DFT results

When Sn_Ge in ordered Ge0.125Si0.875 [Pmn2_1] (1 out of 4) is calculated with PET-OMat-S (machine-learned potential), the substitution energy E_sub is 0.53 eV.

We ran DFT (LDA) on Mn substituting for Ni in Ti4NiC2 [Cmcm] (1 in 6) (remark: doubtful: it includes the strain energy of another functional's geometry) and found that its substitution energy E_sub is 0.95 eV.

When Cd substituting for In (site 2 of 2) in ScIn2GaN4 [R3m] (1 in 8) is calculated with DFT (r2SCAN), the substitution energy E_sub is 1.77 eV.

We ran PET-OMAD-S (machine-learned potential) on Pb_Ge in lithium barium cadmium germanide Li2BaCd2Ge2 [R-3m] (1 out of 8) and found that its substitution energy E_sub is 0.35 eV.

We ran r2SCAN+rVV10 on Al_Ge (site 2 of 3) in Ge3Sb2SeTe5 [P1] (1 out of 9) and found that its substitution energy E_sub is -0.45 eV.

When Au_Pd (site 1 of 2) in D022 Pd3In (1 out of 24) is calculated with DFT (r2SCAN), the substitution energy E_sub is 0.08 eV.

We ran PET-OMAD-S (machine-learned potential) on Zr_W in W-Ru compound W3Ru [Pm-3n] (1 out of 24) and found that its substitution energy E_sub is -0.19 eV.

When Pd_Co in Ti-Ta-Ru-Co compound TiTaRuCo [Pmmm] (1 out of 8) is calculated with DFT-PBEsol, the substitution energy E_sub is 0.14 eV.

When Cr_Pt in A15 V3Pt (1 out of 8) is calculated with hybrid DFT (HSE06), the substitution energy E_sub is 1.89 eV.

When Si_As (9-fold site) in scandium rhodium arsenide ScRh6As4 [P-6m2] (1 out of 12) is calculated with hybrid DFT (HSE06), the substitution energy E_sub is -1.10 eV.

We ran r2SCAN+rVV10 on O_N (site 4 of 4) in yttrium scandium nitride YScN2 [Cmmm] (1 out of 24) and found that its substitution energy E_sub is -3.26 eV.

We ran r2SCAN+rVV10 on Pb substituting for In in In2HfSiO7 [Cm] (1 in 6) and found that its substitution energy E_sub is 2.39 eV.